Simulation summary

TaSi2(10-10) covered by α-W(110)
functional: r²SCAN+rVV10
work per unit area to separate the interface into two free surfaces: 4.37 J/m2
shortest film–substrate distance: 2.38 angstrom
contact potential difference V_CPD: 0.49 eV

Hf2Si/Si(111) metal-semiconductor junction, with interfacial Se
functional: r²SCAN with HSE06 band edges
remark: this method failed its lab check
Schottky barrier height for electrons: 0.33 eV
Schottky barrier height for holes: 0.79 eV

CaMg2Sb2(0001) covered by HfW2(111)
functional: r²SCAN+rVV10
shortest film–substrate distance: 2.79 angstrom
interfacial dipole: 2.26 eV

ZrAg/diamond(001) metal-semiconductor junction
functional: r²SCAN with HSE06 band edges
remark: this method failed its lab check
Schottky barrier height for electrons: 3.99 eV
Schottky barrier height for holes: 1.31 eV

bilayer with In2Se3-oct on top of HfNCl
functional: r²SCAN+rVV10
interlayer binding energy per unit area: 12.17 meV/Å^2
d_interlayer: 3.454 angstrom
interfacial dipole: 0.089 eV

LaPd5/GaSb(110) metal-semiconductor junction
functional: r²SCAN with HSE06 band edges
remark: this method failed its lab check
Schottky barrier height for electrons: 0.41 eV
Schottky barrier height for holes: 0.13 eV

P42/mnm CrO2(100) on Fm-3m BaS(100)
functional: r²SCAN+rVV10
remark: this method failed a lab check: work of separation
work per unit area to separate the interface into two free surfaces: 0.80 J/m2

XeF3(010) covered by InGaAs2(100) [zincblende (110)]
functional: r²SCAN+rVV10
work per unit area to separate the interface into two free surfaces: 1.78 J/m2
shortest film–substrate distance: 1.78 angstrom
interfacial dipole: -0.79 eV

monoclinic HfO2(11-1) covered by TiSe(10-10)
functional: r²SCAN+rVV10
shortest film–substrate distance: 2.07 angstrom
interfacial dipole: 0.84 eV

InSe(0001) [P-6m2] on an InGaO3(0001) substrate
functional: r²SCAN+rVV10 with HSE06 band edges
VBM of the film relative to the substrate: 2.11 eV
CBM of the film relative to the substrate: -0.08 eV

amorphous SiO0.8N0.8 deposited on SiGe3
functional: dielectric-dependent PBE0
remark: a learned potential made the glass; this method failed its lab check
calculated E_g of the dielectric: 6.428 eV

ZrSi on Si(001), with segregated In
functional: r²SCAN with HSE06 band edges
remark: this method failed its lab check
Schottky barrier height for electrons: 0.52 eV
Schottky barrier height for holes: 0.60 eV

hexagonal CdS(10-10) covered by MnPt(110)
functional: r²SCAN+rVV10
remark: this method failed a lab check: work of separation
work per unit area to separate the interface into two free surfaces: 1.44 J/m2

GaAs1−xPx (x = 0.125)/GaAs1−xPx (x = 0.5) heterojunction, strained to GaAs (001)
functional: HSE06 with spin–orbit coupling
CBM of the second layer relative to the first layer: 0.221 eV
VBM of the first layer relative to the second layer: 0.112 eV
calculated band gap E_g of the first layer: 1.401 eV
calculated band gap E_g of the second layer: 1.734 eV

Cs2HgO2(110) covered by β-MoTe2(001)
functional: r²SCAN+rVV10
remark: this method failed a lab check: work of separation
work per unit area to separate the interface into two free surfaces: 0.29 J/m2

IrF3(10-11) covered by Pb(100)
functional: r²SCAN+rVV10
shortest film–substrate distance: 2.21 angstrom
interfacial dipole: -3.52 eV

β-(AlxGa1−x)2O3 (x = 0.375)/β-Al1.5In0.25Ga0.25O3 heterojunction, strained to β-Al0.75Ga1.25O3 (010)
functional: a dielectric-dependent hybrid with spin–orbit coupling
remark: this method failed a lab check: barrier for holes
VBM of the first layer relative to the second layer: 0.209 eV

Ti(0001) on SnO(001) (litharge structure)
functional: r²SCAN+rVV10 with HSE06 band edges
Schottky barrier height for electrons: -0.09 eV

Ti4P3 on GaN(000-1)
functional: r2SCAN
interfacial energy σ: 1.14 J/m2

Re(0001) bonded to CaCO3(10−14)
functional: r²SCAN+rVV10
vertical distance across the interface: 2.34 angstrom

ZrW2(100) contact on tetragonal HfO2(100)
functional: r²SCAN+rVV10 with HSE06 band edges
remark: this method failed a lab check: a barrier's change between two metals on one substrate
Schottky barrier height for electrons: 1.98 eV
Schottky barrier height for holes: 4.32 eV

TiCo2Ga on ZnO(0001)
functional: r²SCAN with HSE06 band edges
remark: this method failed its lab check
Schottky barrier height for electrons: -0.20 eV
Schottky barrier height for holes: 2.70 eV

TlBiTe2(0001) on a KSmS2(10-14) substrate
functional: r²SCAN+rVV10 with HSE06 band edges
remark: 4f levels left out
CBM of the film relative to the substrate: -1.58 eV

Ba on AlN(0001)
functional: r2SCAN
interfacial energy σ: 1.50 J/m2

iridium containing dissolved palladium at 500 kelvin
functional: r2SCAN
free energy of solute segregation to grain boundaries: -0.341 eV
ΔE_seg (deepest site): -0.582 eV
lattice volume expansion per solute atom: 0.523 Å³

rhombohedral MoS2(0001) covered by KLuS2(10-14)
functional: r²SCAN+rVV10
work per unit area to separate the interface into two free surfaces: 0.35 J/m2
shortest film–substrate distance: 3.32 angstrom
interfacial dipole: -0.26 eV

hexagonal CdSe(10-10) covered by TaMoN(001)
functional: r²SCAN+rVV10
shortest film–substrate distance: 2.53 angstrom
interfacial dipole: -1.99 eV

Pb(111) bonded to baddeleyite-type ZrO2(001)
functional: r²SCAN+rVV10 with HSE06 band edges
Schottky barrier height for electrons: 1.14 eV

TeO2(100) covered by Ag2BaSnSe4(001)
functional: r²SCAN+rVV10
work per unit area to separate the interface into two free surfaces: 0.31 J/m2
shortest film–substrate distance: 2.38 angstrom
interfacial dipole: 0.98 eV

RhSi(110) covered by Mo2C(010)
functional: r²SCAN+rVV10
work per unit area to separate the interface into two free surfaces: 3.73 J/m2
shortest film–substrate distance: 1.87 angstrom
contact potential difference V_CPD: -0.70 eV

Ti5Si3(0001)/Si(111) interface with Bi substituted for Si, 1.95×10¹⁴ atoms/cm²
functional: r2SCAN
remark: a nearly equal site gives another shift; the contact is strongly strained; an idealized interface; this method failed its lab check
energy at the Si site in bulk Ti5Si3 relative to the main interface site: 1.07 eV

ZnSe2(100) covered by Cr(100)
functional: r²SCAN+rVV10
remark: this method failed a lab check: work of separation
work per unit area to separate the interface into two free surfaces: 2.74 J/m2